{"formula": "CmHAt2", "sg": "P63/mmc", "xc": "r2SCAN+rVV10 shifted to the HSE06 gap", "static refractive index n(0)": 2.44, "ion-clamped dielectric constant": 5.95, "refractive index n (λ = 589 nm)": 2.57, "static electronic birefringence": 0.010, "589 nm birefringence": 0.001, "Abbe number": 15}
{"formula": "LaUMoO6", "sg": "P-31c", "xc": "r2SCAN+U shifted to the HSE06 gap", "static refractive index n(0)": 2.24, "ion-clamped dielectric constant": 5.01, "refractive index n (λ = 589 nm)": 2.27, "static electronic birefringence": 0.262, "589 nm birefringence": 0.196, "photon energy hν at the 1 per micron onset of direct absorption [eV]": 1.67}
{"formula": "Zr3Ni4Al2", "sg": "C2/m", "xc": "r²SCAN", "single-crystal elastic constant C44 [GPa]": 75.0, "single-crystal elastic constant C55 [GPa]": 51.6, "single-crystal elastic constant C66 [GPa]": 48.8, "single-crystal elastic constant C15 [GPa]": -1.6, "single-crystal elastic constant C25 [GPa]": -7.3, "single-crystal elastic constant C35 [GPa]": 20.6}
{"formula": "CaAu6In5", "sg": "C2/m", "xc": "r²SCAN", "number of 5d electrons per gold atom in filled states": 9.7, "normalized first moment of the occupied Au 5d projected density of states about EF [eV]": -4.73, "number of 5s electrons per indium atom in filled states": 1.4, "normalized first moment of the occupied In 5s projected density of states about EF [eV]": -5.40, "number of 5p electrons per indium atom in filled states": 2.1, "normalized first moment of the occupied In 5p projected density of states about EF [eV]": -3.57}